Simulation summary

At the r2SCAN level, La2RhPtZn4 (space group Amm2) shows an Im ε_inter at ħω = 0.5 eV of 49, an Im ε_inter at ħω = 0.75 eV of 34, an Im ε_inter at ħω = 1 eV of 27, an Im ε_inter at ħω = 1.25 eV of 24, an Im ε_inter at ħω = 1.5 eV of 21 and an Im ε_inter at ħω = 2 eV of 17. At the r2SCAN level, Mn2CoGaC (space group P4/mmm, #123) shows an Im ε_inter at ħω = 0.5 eV of 41, an Im ε_inter at ħω = 0.75 eV of 41, an Im ε_inter at ħω = 1 eV of 31, an Im ε_inter at ħω = 1.25 eV of 19, an Im ε_inter at ħω = 1.5 eV of 17 and an Im ε_inter at ħω = 2 eV of 11.